r²SCAN+D3(BJ) run on SbOBr [P4/nmm], +1.5% biaxial strain in the (001) plane finished: volume = 20 Å³ per atom
MACE-MPA-0+D3(BJ) (machine-learned potential) run on ordered In0.25Al0.75N [No. 6], +2% equibiaxial strain in (001) finished: energy relative to the unstrained cell = 9.755 meV/atom, mean in-plane stress, positive in tension = 6.627 GPa
HSE06+D3 run on C2H6Zn [No. 14] finished: shortest distance from H to its first shell of neighbours = 1.092 Å, longest distance from H to its first shell of neighbours = 1.094 Å
SevenNet-l3i5 (machine-learned potential) run on Ir3Ge [No. 225] (remark: without LO-TO splitting) finished: top optical phonon = 72 cm⁻¹